Computed values

Task: estimate the DFT (PBEsol) result for triclinic ZnAl5 intermetallic (P-1) (remark: doubtful: the cells may differ in a second way, such as a distortion that only some of them made, so their differences needn't come from the stated change).
Answer: λ 0.443 and mean free path of electrons at room temperature 17.14 nm